{"compound": "Y5Ge3O", "space_group": "#193", "method": "r²SCAN+SOC", "density of states within about 0.4 eV of the Fermi energy [states/eV per atom]": 0.381}
{"compound": "Pt2AuCu", "space_group": "R-3m", "method": "HSE06", "density of states within about 0.2 eV of the Fermi energy [states/eV per atom]": 0.333, "average band velocity magnitude at EF [10⁵ m/s]": 9.940}